DFT results

cubic trinickel silicide (space group No. 221), chlorine in an interstitial position, secondary low-lying site, Cl bonded to 6 Ni, Ni sublattice distorted off its ideal sites, 1.15 Å from the nearest unrelaxed Ni site
functional: r2SCAN meta-GGA
shortest Cl-Ni distance: 1.98 Å